First-principles data

1. A15 V3Si, Si-site Ge (Ge_Si), 1 of 8 replaced: GGA-PBEsol energy of substitution 0.49 eV
2. chalcopyrite LiGaTe2, Ga-site Ge (GeGa), 1 of 10 replaced: GGA-PBEsol energy of substitution 1.37 eV
3. MgCdZn4O6 (space group No. 156), Zn-site Al (AlZn) (site 4 of 4), 1 of 12 replaced: PET-MAD-S 1.6 (machine-learned potential) energy of substitution -3.38 eV
4. Hf5C2N3 (space group No. 12), N-site P (PN) (site 2 of 2), 1 of 9 replaced: MACE-MPA-0 (machine-learned potential) energy of substitution 2.52 eV
5. ScGaAl2N4 (space group No. 156), Al-site Si (SiAl) (site 1 of 2), 1 of 8 replaced: GGA-PBEsol energy of substitution 1.66 eV
6. TiW (space group No. 65), Ti-site Hf (HfTi), 1 of 16 replaced: MACE-MPA-0 (machine-learned potential) energy of substitution 0.48 eV
7. WP (space group No. 109), P-site S (SP), 1 of 18 replaced: GGA-PBEsol energy of substitution 0.86 eV
8. zinc blende SiGe (space group No. 216), Ge-site Sn (SnGe), 1 of 16 replaced: r2SCAN meta-GGA (remark: doubtful: it includes the strain energy of another functional's geometry) energy of substitution 0.49 eV
9. In2SeS, Se-site Cl (ClSe) in a sheet, 1 of 9 replaced: PET-OMat-S+D3(BJ) (machine-learned potential) energy of substitution -0.65 eV
10. InGa5As3Sb3 (space group No. 156), Sb-site S (SSb) (site 2 of 3), 1 of 9 replaced: DFT-LDA (remark: doubtful) energy of substitution -0.40 eV
11. NbMoSe4 (space group No. 187), Mo-site W (WMo), 1 of 4 replaced: PBE+D3(BJ) energy of substitution 0.36 eV
12. TiSn3S4Se4 (space group No. 156), Sn-site Sb (SbSn) (next to 6 Se), 1 of 9 replaced: PBE+D3(BJ) energy of substitution 0.73 eV